Computed values

According to r2SCAN+SOC, Li substituting for Au in AuCu3 (Pmmm) (1 in 8) (remark: doubtful: it includes the strain energy of another functional's geometry) has a ΔE_sub of -0.27 eV.
At the PBE0 level, manganese(III) phosphate (Pnma) (remark: not the ground state) shows a theoretical energy separation between the highest filled and lowest empty states of 2.842 eV and a maximum site-projected spin moment of 3.467 μB.
According to PET-OMat-S (machine-learned potential), the (100) surface plane of NpAl4 (Imma) (thickness t = 4.4 Å) (remark: not the ground state) has a surface energy γ of 1.20 J/m².
According to DFT (r2SCAN), the (100) surface plane of K4AgCl5 (I4) (thickness t = 14.3 Å) has a surface energy γ of 0.20 J/m².
According to MACE-MPA-0 (machine-learned potential), FePt2Ni8 (C2/m) (remark: without LO-TO splitting) has a maximum zone-center phonon frequency (no LO-TO splitting) of 246 1/cm.
At the DFT (r2SCAN) level, Va_Si^0 (3-fold site) in Sc3Si5 (P1) (Si-rich limit, 32-atom supercell) shows a formation enthalpy of 1.32 eV.
At the HSE12s level, Ca_Sr (site 1 of 2) in Sr3Zr2RuO9 (P4/mmm) (substitution level 1/6) shows an electronic density of states near the Fermi level (within about 0.4 eV) of 0.002 states/eV per atom, a net spin magnetic moment per cell of 4 μB and a maximum site-projected spin moment of 1.292 μB.
At the DFT (r2SCAN) level, LaAg3Sb2 (P-3m1) shows an a-axis length of 4.685 Å and a length of lattice vector c of 7.551 Å.